First-principles data

4H-carborundum in P63mc, Bi substitutional on Si, on the 2b site with 4 C neighbours at a mean 1.89 Å / DFT-r2SCAN (remark: this charge state isn't settled) / shortest Bi–C bond length, q = 0 2.21 Å / Bi dopant offset from the lattice site at q = 0 0.05 Å